Formula; Symmetry; System; Theory; Remark; Result
Co2ZrSi2; I4/mmm; (100) surface, 7.4 Å film; DFT-PBE; -; near-Fermi-level density of states (DOS, window half-width ≈ 0.2 eV) 1.018 states/eV per atom
AlVC₂(112̄0) surface; P3m1; 5.1 Å film; rev-vdW-DF2; -; near-Fermi-level density of states (DOS, window half-width ≈ 0.2 eV) 0.383 states/eV per atom
VCoSi(100) surface; Pnma; 5.9 Å film; BLYP; doubtful; near-Fermi-level density of states (DOS, window half-width ≈ 0.2 eV) 0.812 states/eV per atom
pyrite-type PdSe₂(100) surface; -; 12.4 Å film; DFT (LDA); -; near-Fermi-level density of states (DOS, window half-width ≈ 0.2 eV) 0.467 states/eV per atom
NiCu4; C2/m; (001) surface, 10.9 Å film; DFT-PBE; -; near-Fermi-level density of states (DOS, window half-width ≈ 0.2 eV) 0.498 states/eV per atom
AgCuAl(112̄0) surface; P3m1; 7.0 Å film; RPBE; -; near-Fermi-level density of states (DOS, window half-width ≈ 0.2 eV) 0.274 states/eV per atom
ZrN(101̄0) surface; P6₃/mmc; 11.0 Å film; DFT-PBE; -; near-Fermi-level density of states (DOS, window half-width ≈ 0.2 eV) 0.368 states/eV per atom
Ba₂N(112̄0) surface; R3̄m; 8.1 Å film; DFT-PBE; -; near-Fermi-level density of states (DOS, window half-width ≈ 0.2 eV) 0.423 states/eV per atom
ordered Hf₀.₅Zr₀.₅Si; -; (100)-oriented film, about 11 Å thick (on the ordered crystal's own axes), with Ta for the outermost Zr; rSCAN; -; near-Fermi-level density of states (DOS, window half-width ≈ 0.2 eV) 0.403 states/eV per atom
InCu₃O₂; R3̄m; -; DFT-PBEsol; -; near-Fermi-level density of states (DOS, window half-width ≈ 0.2 eV) 0.083 states/eV per atom
Ag; -; (111)-oriented film, about 9 Å thick, with Cu for the outermost Ag; DFT (LDA); -; near-Fermi-level density of states (DOS, window half-width ≈ 0.2 eV) 0.302 states/eV per atom
delta-AuSn; P63/mmc; (10-10) surface, 18.8 Å film; DFT-r2SCAN; doubtful; near-Fermi-level density of states (DOS, window half-width ≈ 0.2 eV) 0.343 states/eV per atom
WGeSi; Cmcm; (001) surface, 6.9 Å film; DFT-PBEsol; -; near-Fermi-level density of states (DOS, window half-width ≈ 0.2 eV) 0.665 states/eV per atom
CoO; -; (001)-oriented film, about 12 Å thick; DFT (LDA); not the ground state; "near-Fermi-level density of states (DOS, window half-width ≈ 0.2 eV) 1.750 states/eV per atom; electron spin polarization in an energy window around E_F -64.30 %; largest atomic spin magnetic moment 2.415 Bohr magnetons"
γ-MoC(112̄0) surface; -; 7.3 Å film; DFT (LDA); -; near-Fermi-level density of states (DOS, window half-width ≈ 0.2 eV) 0.440 states/eV per atom
Ti₂CoPtSi₂(010) surface; P2₁/m; 3.7 Å film; DFT-PBEsol; -; near-Fermi-level density of states (DOS, window half-width ≈ 0.2 eV) 0.735 states/eV per atom
NbWMo; P3m1; (11-20) surface, 9.0 Å film; DFT-r2SCAN; -; near-Fermi-level density of states (DOS, window half-width ≈ 0.2 eV) 0.641 states/eV per atom
B2 PtAl; Pm-3m; (110) surface, 4.3 Å film; DFT-PBEsol; -; near-Fermi-level density of states (DOS, window half-width ≈ 0.2 eV) 0.541 states/eV per atom
ordered NiGe₀.₅Si₀.₅; Pmn2₁; -; DFT-PBEsol; -; near-Fermi-level density of states (DOS, window half-width ≈ 0.2 eV) 0.286 states/eV per atom
PtNiSi2; -; (110) film, about 9 Å thick, with Ru for the outermost Ni; DFT-PBE; -; near-Fermi-level density of states (DOS, window half-width ≈ 0.2 eV) 0.372 states/eV per atom
NbW₂S₆; Cm; 2D slab, 1 layer; PBE+D3(BJ); -; near-Fermi-level density of states (DOS, window half-width ≈ 0.2 eV) 0.365 states/eV per atom
NiPdGe₂(010) surface; Pmn2₁; 11.3 Å film; DFT-PBE; -; near-Fermi-level density of states (DOS, window half-width ≈ 0.2 eV) 0.457 states/eV per atom
AuLiGa(110) surface; F4̄3m; 10.6 Å film; PBE+D3(BJ); -; near-Fermi-level density of states (DOS, window half-width ≈ 0.2 eV) 0.442 states/eV per atom
ordered RuP₀.₅As₀.₅(010) surface; Pmc2₁; 19.4 Å film; vdW-DF-cx; -; near-Fermi-level density of states (DOS, window half-width ≈ 0.2 eV) 0.533 states/eV per atom
rhombohedral Bi; -; -; DFT (LDA); doubtful; near-Fermi-level density of states (DOS, window half-width ≈ 0.2 eV) 0.074 states/eV per atom
Ti₂MoAl; Fm3̄m; -; DFT-PBEsol; -; "near-Fermi-level density of states (DOS, window half-width ≈ 0.2 eV) 0.703 states/eV per atom; average band velocity magnitude at E_F 3.185 10⁵ m/s"
NaFeO₂(112̄0) surface; R3̄m; 7.1 Å film; DFT (LDA); doubtful; "near-Fermi-level density of states (DOS, window half-width ≈ 0.2 eV) 0.704 states/eV per atom; electron spin polarization in an energy window around E_F -58.06 %"
ordered TaAs₀.₅P₀.₅; P6̄m2; -; DFT-r2SCAN; -; near-Fermi-level density of states (DOS, window half-width ≈ 0.2 eV) 0.150 states/eV per atom
B19 MoIr(110) surface; -; 10.6 Å film; DFT-PBE; -; near-Fermi-level density of states (DOS, window half-width ≈ 0.2 eV) 0.897 states/eV per atom
D022 TiAl₃(100) surface; -; 9.6 Å film; DFT-PBE; -; near-Fermi-level density of states (DOS, window half-width ≈ 0.2 eV) 0.723 states/eV per atom
VNbC2; R-3m; (10-10) surface, 5.3 Å film; BLYP; -; near-Fermi-level density of states (DOS, window half-width ≈ 0.2 eV) 0.504 states/eV per atom
MnP-type FeP; Pnma; (100) surface, 5.1 Å film; DFT-PBEsol; not the ground state; "near-Fermi-level density of states (DOS, window half-width ≈ 0.2 eV) 0.703 states/eV per atom; electron spin polarization in an energy window around E_F -25.72 %; largest atomic spin magnetic moment 1.274 Bohr magnetons"